First-principles data

compound & case & functional & remark & result \\
\hline
hydrogen interstitial defect in amorphous In-Sn-Zn oxide of metal composition In:Sn:Zn = 1:1:1 & realization no. 4 of the 150-atom cell & r2SCAN & a learned potential made the glass; not checked against measurements; the RPA puts such levels lower in energy & transition level below conduction band (+1/-1, between each charge's most stable site, counting only the hydride at -1) -1.44 eV \\
oxygen interstitial defect in amorphous In-Ga-Zn oxide of metal composition In:Ga:Zn = 3:1:1 & where, in charge state 0, a peroxide bond joins an O lying 1.99 Å from Zn and 2.18 Å from In to an O lying 2.15, 2.24 and 2.64 Å from three In atoms & r2SCAN & a learned potential made the glass; not checked against measurements, and a related check on crystals missed; a single hole may be bound too weakly; one site in one model; includes a lasting rearrangement of the glass & transition level below conduction band (-1/-2) 0.78 eV; transition level above valence band (-1/-2) 0.35 eV \\
oxygen vacancy in amorphous mixed In–Ga oxide, metal ratio In:Ga = 1:2 & realization no. 4 of the 180-atom cell & HSE06 (relaxed in HSE06) & a learned potential made the glass; not checked against measurements; the RPA puts such levels lower in energy & transition level below conduction band (+2/0, between each charge's most stable site) -0.24 eV \\
oxygen vacancy (V_O) in amorphous indium silicon zinc oxide with In:Si:Zn = 3:1:2 & O environment 2In + 1Si, 3-site mean & HSE06 & a learned potential made the glass; not checked against measurements; the RPA puts such levels lower in energy; leaves out sites that trap nothing; some of its traps are shallow in r2SCAN, and may ionise in a larger cell & transition level below conduction band (+2/0, after any downhill hop at each charge) -0.44 eV \\
interstitial O in amorphous InGaZnO4 & at a site where it rests at charge 0 as a peroxide ion, with O bonded to Ga at 1.86 Å, and O bonded to Zn at 2.01 Å, In at 2.15 Å & r2SCAN & a learned potential made the glass; not checked against measurements, and a related check on crystals missed; a single hole may be bound too weakly; one site in one model; includes a lasting rearrangement of the glass; a lower form of another sort isn't counted & transition level below conduction band (-1/-2) 1.34 eV; transition level above valence band (-1/-2) 0.11 eV \\
interstitial H in amorphous In2O3 (in cells of 150 atoms) & mean value over samples & HSE06 & a learned potential made the glass; not checked against measurements; the RPA puts such levels lower in energy; some of its traps are shallow in r2SCAN, and may ionise in a larger cell & transition level below conduction band (+1/-1, between each charge's most stable site) -1.19 eV \\
(O$_{2}$)_i in amorphous In–Ga–Zn–O (In:Ga:Zn = 5:1:6) & void-adjacent site where it sits as triplet O$_{2}$ in charge state 0, one O not bonded to any metal, the other bonded to Zn at 2.32 Å & r2SCAN & a learned potential made the glass; not checked against measurements, and a related check on crystals missed; one site in one model; includes a lasting rearrangement of the glass & transition level below conduction band (-1/-2) 0.34 eV \\
O-site Cl dopant in a-Ga$_{2}$O$_{3}$ & average over sites & r2SCAN & a learned potential made the glass; not checked against measurements & transition level below conduction band (+1/-1) -0.24 eV \\
interstitial H in amorphous In-Si oxide (In:Si = 5:1) & 155-atom sample no. 5 & HSE06 & a learned potential made the glass; not checked against measurements; the RPA puts such levels lower in energy & transition level below conduction band (+1/-1, between each charge's most stable site, counting only the hydride at -1) -1.21 eV; transition level below conduction band (+1/-1, between each charge's most stable site) -0.57 eV \\
interstitial O in amorphous In-Zn-O with an In/Zn atomic ratio of 1/2 & at a site where it rests at charge 0 as a peroxide ion, with O bonded to Zn at 1.97 Å, Zn at 2.08 Å, and O bonded to In at 2.13 Å, In at 2.23 Å, Zn at 2.42 Å & HISS & a learned potential made the glass; not checked against measurements, and a related check on crystals missed; one site in one model; includes a lasting rearrangement of the glass & transition level below conduction band (0/-2) 0.96 eV; transition level above valence band (0/-2) 1.98 eV \\
hydrogen interstitial defect in amorphous In-W-Zn oxide of metal composition In:W:Zn = 3:1:2 & realization no. 2 of the 155-atom cell & HSE06 & a learned potential made the glass; not checked against measurements; the RPA puts such levels lower in energy & transition level below conduction band (+1/-1, between each charge's most stable site, counting only the hydride at -1) -0.27 eV; transition level below conduction band (+1/-1, between each charge's most stable site) 0.24 eV \\
oxygen vacancy in amorphous mixed In–Mg oxide, metal ratio In:Mg = 5:1 & O environment 3In + 1Mg, 11-site mean & HSE06 & a learned potential made the glass; not checked against measurements; the RPA puts such levels lower in energy; leaves out sites that trap nothing; some of its traps are shallow in r2SCAN, and may ionise in a larger cell & transition level below conduction band (+2/0) -0.55 eV; transition level below conduction band (+2/0, after any downhill hop at each charge) -0.74 eV; transition level below conduction band (+2/0, with both charges kept at one site) -0.27 eV \\